formula  method  energy released on binding CO [kJ/mol]  energy released on binding N₂ [kJ/mol]  energy released on binding CO₂ [kJ/mol]  pore limiting diameter [angstrom]
Cu on Ga in CHA-type silica with 0 Ge  Ours   (PBE-D3)  168  88.3  37.9  3.3